Calculated properties

## SnCa7N6 (space group Ibam, No. 72)
DFT-r2SCAN results
vibrational free energy (50 K): 53 meV/atom
vibrational free energy (100 K): 51 meV/atom
vibrational free energy (200 K): 40 meV/atom
vibrational free energy (298 K): 20 meV/atom
vibrational free energy (600 K): -79 meV/atom
vibrational free energy (1000 K): -268 meV/atom

## Bi2ZnBa2 (space group Ibam, No. 72)
r2SCAN+rVV10 results
vibrational free energy (50 K): 13 meV/atom
vibrational free energy (100 K): 4 meV/atom
vibrational free energy (200 K): -30 meV/atom
vibrational free energy (298 K): -77 meV/atom
vibrational free energy (600 K): -264 meV/atom
vibrational free energy (1000 K): -572 meV/atom

## Ti3Na2Cl8 (space group C2/m, No. 12)
r2SCAN+U results
vibrational free energy (50 K): 31 meV/atom
vibrational free energy (100 K): 27 meV/atom
vibrational free energy (200 K): 8 meV/atom
vibrational free energy (298 K): -21 meV/atom
vibrational free energy (600 K): -155 meV/atom
vibrational free energy (1000 K): -392 meV/atom

## PdRuZr2Sb2 (space group I-42d, No. 122)
DFT-r2SCAN results
vibrational free energy (50 K): 30 meV/atom
vibrational free energy (100 K): 26 meV/atom
vibrational free energy (200 K): 8 meV/atom
vibrational free energy (298 K): -21 meV/atom
vibrational free energy (600 K): -154 meV/atom
vibrational free energy (1000 K): -391 meV/atom

## Zn4Se3S (space group P-43m, No. 215)
DFT-r2SCAN results
vibrational free energy (50 K): 31 meV/atom
vibrational free energy (100 K): 26 meV/atom
vibrational free energy (200 K): 7 meV/atom
vibrational free energy (298 K): -24 meV/atom
vibrational free energy (600 K): -161 meV/atom
vibrational free energy (1000 K): -401 meV/atom

## Al2MgSe4 (space group I-42m, No. 121)
r2SCAN+rVV10 results
vibrational free energy (50 K): 38 meV/atom
vibrational free energy (100 K): 34 meV/atom
vibrational free energy (200 K): 17 meV/atom
vibrational free energy (298 K): -10 meV/atom
vibrational free energy (600 K): -136 meV/atom
vibrational free energy (1000 K): -360 meV/atom

## ThSO6H2 (space group Pnma, No. 62)
DFT-r2SCAN results
vibrational free energy (50 K): 125 meV/atom
vibrational free energy (100 K): 124 meV/atom
vibrational free energy (200 K): 115 meV/atom
vibrational free energy (298 K): 100 meV/atom
vibrational free energy (600 K): 24 meV/atom
vibrational free energy (1000 K): -125 meV/atom

## Ir2Ag3LiO6 (space group C2/m, No. 12)
DFT-r2SCAN results
vibrational free energy (50 K): 56 meV/atom
vibrational free energy (100 K): 53 meV/atom
vibrational free energy (200 K): 40 meV/atom
vibrational free energy (298 K): 18 meV/atom
vibrational free energy (600 K): -86 meV/atom
vibrational free energy (1000 K): -281 meV/atom